Simulation summary

Zr(NEtMe)4 adsorbed on Mo(110), with half a layer of O in threefold hollows (2×1) (coverage 0.55 per nm², intact) was studied in vdW-DF2 (remark: not checked against measurements; at best metastable, as a reacted form is lower in r2SCAN+rVV10), where its ΔE_ads (negative means binding) equals -1.52 eV.
wurtzite GaN alloyed with Lu at 8.33% of the cation sites ((0001) film at -2% biaxial strain, one quasi-random Ga44Lu4N48 cell) was studied in LDA (remark: the same calculation in r2SCAN+rVV10 missed its lab check), where its ion-clamped dielectric constant perpendicular to c equals 5.71 and its electronic dielectric constant along [0001] equals 6.02.
Within DD-RSH-CAM, O-site F in α-quartz silica (P3_221) is found to have a distance between F and its nearest neighbor Si in the +1 charge state of 1.71 Å, a fluorine displacement from the lattice site in the +1 charge state of 0.13 Å, a distance between F and its nearest neighbor Si in the -1 charge state of 1.66 Å and a fluorine displacement from the lattice site in the -1 charge state of 1.57 Å.
Within r2SCAN+rVV10, TiF4/hydroxylated m-ZrO2(-111), bridging OH density 4.5 nm⁻² (coverage 0.75 per nm², intact) (remark: a bond of the surface opens) is found to have a Q_Bader(adsorbate), net of -0.29 e and an adsorption-induced change in vacuum level, ΔE_vac of 0.78 eV.
Y-site vanadium in cubic yttrium oxide (on the 24d site with 6 O neighbours at a mean 2.28 Å) was studied in r2SCAN with HSE06 band edges (remark: this method missed its lab check on levels), where its zero-phonon line energy E_ZPL for capture of a hole by the defect with charge 0 equals 2.93 eV, its lattice relaxation energy for hole capture by the 0 charge state equals 1.14 eV, its mean phonon energy Eph for capture of a hole by the 0 charge state equals 60 meV, its Huang–Rhys factor (lower bound) for hole capture in the 0 charge state equals 19.0, its classical barrier for nonradiative hole capture in charge state 0 equals 0.71 eV and its full width at half maximum of the emission band at 300 K for hole capture at charge 0 equals 0.68 eV.
Within ωB97M-V//ωB97X-D3(BJ), the gas-phase dissociative ionization e⁻ + Mo(iPrCp)2H → Mo(iPrCp)H⁺ + iPrCp + 2 e⁻ (remark: not checked against measurements; a ground state's spin is unsure) is found to have a reaction threshold energy from thermochemistry at 0 K of 11.08 eV.
gaseous TiCl2(NC4H8) (name: dichloro(pyrrolidino)titanium) was studied in ωB97M-V//ωB97X-D3(BJ) (remark: not checked against measurements), where its adiabatic electron affinity Eea equals 1.29 eV.
SrMg (Pm-3m) (r2SCAN structure) was studied in HSE06, where its G/A (ballistic) across (001) equals 0.472 ×10¹⁵ S/m², its G/A (ballistic) across (110) equals 0.543 ×10¹⁵ S/m² and its G/A (ballistic) across (111) equals 0.577 ×10¹⁵ S/m².
Within r2SCAN+rVV10//rev-vdW-DF2, SiCl2F2 adsorbed on Si/Ti-terminated C54-TiSi2(131) (axes a < b < c) (remark: the same calculation in rev-vdW-DF2 missed its lab check on binding energies) is found to have a harmonic Gibbs free energy of adsorption at 10 Pa and 200 °C of 0.47 eV, a harmonic Gibbs free energy of adsorption at 10 Pa and 300 °C of 0.71 eV and a harmonic Gibbs free energy of adsorption at 10 Pa and 400 °C of 0.95 eV.
Within r2SCAN ΔSCF on r2SCAN+rVV10 geometries, a surface Zn atom (bonded to 3 O; 1.4 Å below the adsorbate-free surface's top heavy atom) beside reacted H2O (split into OH (on Ga and In) and H (on O)) on pristine surface of amorphous InGaZnO4 (coverage 0.86 per nm²) (remark: its lab check passed, but had no case like this; one small patch, and a learned potential made the glass; its calibration, in a metal, may not carry over; other products may be lower) is found to have an EB(Zn 2p3/2) (adsorbate-free surface E_vac = 0, calibrated to one experimental line) of 1028.20 eV.
A Zn atom (bonded to 5 O; to 4 O without the defect; 3.95 Å from the defect) at interstitial H (charge -1; as a hydroxyl; nearest metals In at 2.6 Å, In at 2.6 Å, Zn at 2.7 Å, In at 2.7 Å and In at 2.9 Å) in amorphous InZnO_x (In/Zn = 1/1) was studied in HSE06 on r2SCAN geometries (remark: such values missed their lab check; a learned potential made the glass; it may ionize in a larger cell; metals trap two of the electrons, and in HSE06 such forms are almost never as stable as charge +1), where its ⁶⁷Zn quadrupolar coupling constant C_Q equals 11.0 MHz.
NbF5 + AlI3 → NbF4I + AlFI2 (gas-phase ligand exchange) was studied in ωB97X-D3(BJ), where its r_Nb–I (new bond in product 1) equals 2.59 Å, its Nb–I Mayer bond order in the first product (new bond) equals 1.23, its q_Hirshfeld(Nb) in product 1 equals 0.98 e, its r_Al–F (new bond in product 2) equals 1.64 Å, its Mayer bond index for the Al-F bond formed in the second product equals 1.14 and its partial atomic charge of aluminum in the second product (Hirshfeld method) equals 0.50 e.